{"compound": "RbZnCO3F", "space_group": "P-6m2", "method": "LDA", "heat of formation [eV/atom]": -1.89}
{"compound": "Y6ScInN8", "space_group": "C2/m", "method": "PET-OMat-S (machine-learned potential)", "heat of formation [eV/atom]": -1.54}
{"compound": "Hg2SeTe", "space_group": "R-3m", "method": "SevenNet-0 (machine-learned potential)", "heat of formation [eV/atom]": -0.06}
{"compound": "Cu2AgF4", "space_group": "Cmmm", "method": "PBEsol", "remark": "doubtful: it includes the strain energy of another functional's geometry", "heat of formation [eV/atom]": -1.08}
{"compound": "NaLiBi2O6", "space_group": "R3", "method": "r2SCAN", "remark": "doubtful: it includes the strain energy of another functional's geometry", "heat of formation [eV/atom]": -1.29}
{"compound": "GaAl2AsSb2", "space_group": "P3m1", "method": "PBEsol", "heat of formation [eV/atom]": -0.19}
{"compound": "Ti3Hf2Zr3Si8", "space_group": "Pmm2", "method": "PBE", "heat of formation [eV/atom]": -0.50}
{"compound": "MnGaBO4", "space_group": "Ccc2", "method": "PBE+U", "heat of formation [eV/atom]": -2.41}
{"compound": "Sc3AlN4", "space_group": "P-6m2", "method": "PET-OMat-S (machine-learned potential)", "heat of formation [eV/atom]": -1.65}
{"compound": "InSnTe2", "space_group": "P4/mmm", "method": "LDA", "remark": "doubtful: it includes the strain energy of another functional's geometry", "heat of formation [eV/atom]": -0.26}
{"compound": "Sr2TiPbO6", "space_group": "I4/m", "method": "SevenNet-l3i5 (machine-learned potential)", "heat of formation [eV/atom]": -2.40}
{"compound": "SrLaCoO4", "space_group": "Cmcm", "method": "PBEsol", "remark": "doubtful: it includes the strain energy of another functional's geometry", "heat of formation [eV/atom]": -2.50}
{"compound": "HgCd4S4Se", "space_group": "I-4m2", "method": "PBE+D3+SOC", "remark": "doubtful: it includes the strain energy of another functional's geometry", "heat of formation [eV/atom]": -0.62}
{"compound": "NbSe2", "system": "nanosheet", "method": "SevenNet-l3i5 (machine-learned potential)", "heat of formation [eV/atom]": -0.84}
{"compound": "GeSi9C4", "space_group": "Cm", "method": "r2SCAN", "heat of formation [eV/atom]": 0.18}
{"compound": "LiMg5O3F5", "space_group": "R3m", "method": "SevenNet-0 (machine-learned potential)", "heat of formation [eV/atom]": -3.01}
{"compound": "CdPbAs2", "space_group": "Aem2", "method": "PET-OMAD-S (machine-learned potential)", "heat of formation [eV/atom]": 0.11}
{"compound": "Pb2LaNbO6", "space_group": "Pmm2", "method": "rev-vdW-DF2", "heat of formation [eV/atom]": -2.38}
{"compound": "NbTaC2", "space_group": "P4/mmm", "method": "r2SCAN", "heat of formation [eV/atom]": -0.72}
{"compound": "Sr2MnSi2O8", "space_group": "P4bm", "method": "PBE+U", "heat of formation [eV/atom]": -2.97}
{"compound": "AuCu5Br6", "space_group": "P3m1", "method": "SevenNet-0 (machine-learned potential)", "heat of formation [eV/atom]": -0.27}
{"compound": "nevskite (BiSe)", "space_group": "P-3m1", "method": "PBE+D3(BJ)", "heat of formation [eV/atom]": -0.33, "experiment": "formation enthalpy -46.1 kJ/mol, or -0.2389 eV/atom (298.15 K)"}
{"compound": "LiAuCuAl", "space_group": "F-43m", "method": "PBEsol", "heat of formation [eV/atom]": -0.33}
{"compound": "Mn5SnGe2", "space_group": "Pbam", "method": "PBE", "heat of formation [eV/atom]": 0.07}